* Sr2Pd(101) slab (I4/mcm), 7.6 Å thick: r2SCAN meta-GGA (remark: doubtful: the cell's symmetry or starting geometry may have kept it from a lower structure) surface energy 0.52 J/m²
* Hf3ZrC2Sn2(11-20) slab (P3m1), 8.3 Å thick: DFT (PBEsol) surface energy 2.23 J/m²
* RbGeF2Cl(010) slab (P21/m), 18.0 Å thick: r2SCAN meta-GGA surface energy 0.16 J/m²
* Al(110) slab (I4/mmm), 22.0 Å thick: optB86b-vdW (remark: doubtful: it includes the strain energy of another functional's geometry) surface energy 1.11 J/m² [experiment: Al (Fm-3m): mean surface energy = 0.98 J/m² (crystal-vapor)]
* MnPt3Cu(001) slab (Cmcm), 3.9 Å thick: r2SCAN meta-GGA (remark: not the ground state) surface energy 2.07 J/m²
* Ti8Si(100) slab (I4/mmm), 8.6 Å thick: WC (remark: doubtful: it includes the strain energy of another functional's geometry) surface energy 2.31 J/m²
* InAl4P2As3(010) slab (Cm), 8.0 Å thick: r2SCAN+D3(BJ) (remark: doubtful: it includes the strain energy of another functional's geometry) surface energy 0.98 J/m²
* CdS(100) slab (P42/mnm), 10.6 Å thick: BEEF-vdW (remark: doubtful: it includes the strain energy of another functional's geometry) surface energy 0.29 J/m²
* ScAlN2 (P4/nmm), (100) surface, 12.3 Å film: r2SCAN meta-GGA surface energy 2.60 J/m²
* La2Sb (P4/nmm), (101) surface, 16.4 Å film: DFT-LDA (remark: doubtful: it includes the strain energy of another functional's geometry) surface energy 1.07 J/m²
* Au6CuAl2(001) slab (Fmmm), 12.4 Å thick: EAM (force field) surface energy 0.99 J/m²
* ZrNi2Si2(100) slab (I4/mmm), 9.3 Å thick: SevenNet-l3i5 (machine-learned potential) surface energy 1.70 J/m²
* SrMg3Cu(110) slab (P21/m), 8.1 Å thick: r2SCAN meta-GGA surface energy 0.71 J/m²
* Sc5Co4Pd(110) slab (P4/mmm), 4.3 Å thick: vdW-DF2 (remark: doubtful: it includes the strain energy of another functional's geometry) surface energy 1.44 J/m²
* Ti2NiAu(110) slab (P4mm), 4.5 Å thick: r2SCAN meta-GGA surface energy 1.68 J/m²
* Ag2In(001) slab (Cmcm), 9.6 Å thick: r2SCAN+SOC (remark: doubtful: it includes the strain energy of another functional's geometry) surface energy 0.67 J/m²
* V3W3Mo(100) slab (P-1), 9.2 Å thick: HSE06 hybrid DFT (remark: doubtful: it includes the strain energy of another functional's geometry) surface energy 3.65 J/m²
* Ni2AgCuIn2 (P3m1), (11-20) surface, 6.5 Å film: r2SCAN meta-GGA surface energy 1.01 J/m²
* RbMgIrCl6(11-20) slab (P312), 6.3 Å thick: SevenNet-l3i5 (machine-learned potential) surface energy 0.24 J/m²
* CsSnSb(11-20) slab (P63mc), 4.5 Å thick: HSE06 hybrid DFT surface energy 0.23 J/m²
* TiCrN (P4/nmm), (100) surface, 4.4 Å film: r2SCAN meta-GGA (remark: doubtful: it includes the strain energy of another functional's geometry) surface energy 2.86 J/m²
* FrCrSe2 (R-3m), (11-20) surface, 7.7 Å film: optB86b-vdW+U (remark: doubtful: it includes the strain energy of another functional's geometry) surface energy 0.50 J/m²
* La2CoPtGe4(010) slab (Amm2), 10.7 Å thick: r2SCAN meta-GGA surface energy 1.30 J/m²
* V7Si(100) slab (I4/mmm), 6.3 Å thick: r2SCAN meta-GGA surface energy 2.66 J/m²
* pyrite PdSe2(010) slab, 15.0 Å thick: PET-OMat-S (machine-learned potential) surface energy 0.20 J/m²
* CaLa2ThN4(100) slab (I4/mmm), 10.2 Å thick: HSE06 hybrid DFT surface energy 0.65 J/m²
* Zr3TaSi2 (Fmm2), (110) surface, 9.0 Å film: HSE06 hybrid DFT (remark: doubtful: it includes the strain energy of another functional's geometry) surface energy 2.42 J/m²
* Nb2PtGa3(10-10) slab (P63/mmc), 8.9 Å thick: HSE06 hybrid DFT (remark: doubtful: it includes the strain energy of another functional's geometry) surface energy 1.80 J/m²
* PuOF(100) slab (P4/nmm), 9.8 Å thick: SevenNet-0 (machine-learned potential) surface energy 0.70 J/m²
* anticotunnite Mg2Si(010) slab, 10.4 Å thick: DFT (PBEsol) surface energy 1.00 J/m²
* Ti6CSb2(101) slab (Fm-3m), 14.3 Å thick: HSE06 hybrid DFT (remark: doubtful: it includes the strain energy of another functional's geometry) surface energy 1.42 J/m²
* Ir8Co(110) slab (I4/mmm), 11.4 Å thick: DFT-LDA (remark: doubtful: it includes the strain energy of another functional's geometry) surface energy 3.37 J/m²